{"formula": "monoclinic ZrO₂", "case": "H–H defect pair (Hᵢ–Hᵢ), charge -1, spin 1/2, about C1 symmetry, nucleus: Zr with 7 O at 2.08 to 2.26 Å, 3.24 Å from the atom with the most spin", "xc": "DFT-HSE06", "remark": "hardly checked against measurements for such a metal; this charge is never the stable one; the orbital term is left out, and may be large; the isotropic part lacks core polarization", "⁹¹Zr anisotropic hyperfine coupling constant b (A∥ = a + 2b) [MHz]": -5.18}
{"formula": "GaN", "case": "Be-on-Ga substitution (Be(Ga)), charge state -1, free-carrier scattering neglected, defect concentration 1 × 10²⁰ cm⁻³, T = 300 K, RTA", "xc": "PBEsol (partly with r2SCAN force constants) + T-matrix and Boltzmann transport", "remark": "the same calculation in r2SCAN missed its lab check on dopants that give free carriers; the defect's scattering is probably a little low", "vibrational frequency below which modes carry 50% of the phonon heat flux [THz]": 2.4, "phonon mean free path ℓ at which the normalised accumulated κ is 50% [nm]": 690}